HSEsol predicts that Cs2Ge3Te8Zn (space group P2_12_12_1) has a formation energy of -0.5 eV/atom.
BLYP predicts that chalcopyrite CuInTe2 has a formation energy of -0.4 eV/atom. As measured, it has a formation enthalpy of -107.1 kJ/mol.
AM05 predicts that CuAl2-type FeGe2 has a formation energy of -0.2 eV/atom.
LDA predicts that spinel CuS4V2 has a formation energy of -0.9 eV/atom.
r2SCAN+D4 gives cubic F2Sr a formation energy of -4.3 eV/atom. Experimentally, it has a formation enthalpy of -1216.3 kJ/mol, or -4.202 eV/atom (298 K).
BLYP predicts that rock-salt LaP (space group Fm-3m) has a formation energy of -1.7 eV/atom. As measured, LaP (Fm-3m) has a formation enthalpy of -72.2 kcal/mol, or -1.57 eV/atom (NaCl type).
PBEsol predicts that YbB6 (space group Pm-3m) has a formation energy of -0.4 eV/atom.
PBEsol predicts that CsVO3 (space group Pbcm) has a formation energy of -2.4 eV/atom.